{"formula": "ferroelectric orthorhombic hafnium(IV) oxide", "case": "substitutional C impurity at the O site adjacent to a substitutional Zr impurity at the Hf site (C(O)–Zr(Hf)), charge +1, spin 1/2, on the O site with 4 Hf at a mean 2.18 Å, about C1 symmetry, nucleus: Hf with 6 O at 2.05 to 2.24 Å and 1 C at 2.36 Å, 2.36 Å from the atom with the most spin", "xc": "HSE", "remark": "the electron may be partly the host's own; the isotropic part lacks core polarization", "isotropic hyperfine coupling constant of ¹⁷⁷Hf [MHz]": 79.1, "¹⁷⁷Hf dipolar HFC A_dip (A∥ = A_iso + 2A_dip) [MHz]": 7.99}